Computed values

Compound & System & Method & Remark & Result \\
\hline
amorphous HfO$_{2}$ surface with 6.7 nm⁻² OH, modified by OH→Cl replacement at 1.7 nm⁻² & recoil ejection of HfCl from the surface, Hf at z$_{top}$ − 3.57 Å (z$_{top}$ = highest atom), HfCl kicked as one unit along the outward normal with its shared ligands, bonded to the surface via 6 Hf-O and 1 Cl-Hf, A = 1.19 nm², T = 0 K, 13.71 eV recoil, single trajectory, fragment = kicked atoms + ligands that went with them − any that came off & r2SCAN molecular dynamics & may be off, as the trajectory didn't conserve energy well; a learned potential made the glass & magnetic moment within the departing fragment's atomic spheres at 190.18 fs 0.00 Bohr magnetons; magnetic moment within the departing fragment's atomic spheres at 238.18 fs 0.00 Bohr magnetons; magnetic moment within the departing fragment's atomic spheres at 293.65 fs 0.00 Bohr magnetons; magnetic moment within the departing fragment's atomic spheres at 350.63 fs 0.00 Bohr magnetons; magnetic moment within the departing fragment's atomic spheres at 409.58 fs 0.00 Bohr magnetons \\
hydroxylated α-Al2O3(0001), with 15.3 bridging OH per nm², then modified (OH replaced by Cl: 15.3 per nm²) & recoil ejection of Al2Cl5 from the surface, kick along the outward normal to the group Al2Cl5 as a whole, which has 2 Al-Cl bonds to the surface and whose Al lies 1.71 Å below the highest atom, 1.37 nm² cell at 0 K, one trajectory after a recoil of 3.395 eV, the departing fragment being the kicked atoms with any ligands that hung on them, less any that have broken away & r2SCAN molecular dynamics & - & magnetic moment within the departing fragment's atomic spheres at 764.02 fs 0.00 Bohr magnetons \\
single-layer MoS$_{2}$ in which S has been replaced by Cl at a density of 2.9 per square nanometre & recoil ejection of MoCl from the surface, outward-normal kick to the whole MoCl group incl. shared ligands, 4 Mo-S, 1 Mo-Cl and 2 Cl-Mo bonds to the surface, Mo 1.90 Å below the highest atom, 1.40 nm² cell, 0 K, one trajectory, 14.76 eV recoil, departing fragment = kicked atoms plus ligands that stayed on them, minus any that broke away & r2SCAN molecular dynamics & - & magnetic moment within the departing fragment's atomic spheres at 12.87 fs 0.35 Bohr magnetons; magnetic moment within the departing fragment's atomic spheres at 25.24 fs 1.42 Bohr magnetons; magnetic moment within the departing fragment's atomic spheres at 40.58 fs 2.43 Bohr magnetons; magnetic moment within the departing fragment's atomic spheres at 60.83 fs 3.10 Bohr magnetons; magnetic moment within the departing fragment's atomic spheres at 78.66 fs 3.09 Bohr magnetons; magnetic moment within the departing fragment's atomic spheres at 100.09 fs 3.10 Bohr magnetons \\
m-ZrO$_{2}$($\bar{1}$11) (bare, then O exchanged for 2 F, 3.0/nm²) & recoil ejection of Zr from the surface, kick along the outward normal to the Zr atom, which has 4 Zr-O and 3 Zr-F bonds to the surface and lies 1.76 Å below the highest atom, 1.33 nm² cell at 0 K, one trajectory after a recoil of 20.15 eV, the departing fragment being the kicked atoms with any ligands that hung on them, less any that have broken away & r2SCAN molecular dynamics & - & magnetic moment within the departing fragment's atomic spheres at 118.5 fs 0.00 Bohr magnetons; magnetic moment within the departing fragment's atomic spheres at 158.9 fs 0.00 Bohr magnetons; magnetic moment within the departing fragment's atomic spheres at 193.16 fs 0.00 Bohr magnetons \\